Task: estimate the GW (G0W0 from PBE) result for SnGeO4 (Cmmm) (+3% uniaxial strain along [001]).
Answer: calculated Eg 1.86 eV

Task: estimate the MS2 result for a nanosheet of hafnium(IV) sulfide (HfS₂).
Answer: calculated Eg 1.54 eV

Q: What does DFT-PBE give for Mg₂TlIn (F4̄3m)?
A: The calculated Eg is 0.00 eV.

Q: What does DFT-r2SCAN give for Ti2V2Si3Ge (Pm) (-1% uniaxial strain along [010])?
A: The calculated Eg is 0.00 eV.